Simulation summary

PBEsol predicts that Ru diffusion in bulk Ir (remark: the same calculation in r2SCAN missed its lab check; not relaxed in its magnetic state) has an excess energy of the Ru_Ir–V_Ir defect complex over the most favorable Ru state there of 1.90 eV.